compound; space group; functional; remark; magnetization M [μB/atom]
holmium bismuth telluride HoBiTe3; R3c; r²SCAN; 4f moments left out; 0.0
yttrium thorium oxide Y2Th5O13; R3m; r²SCAN; -; 0.0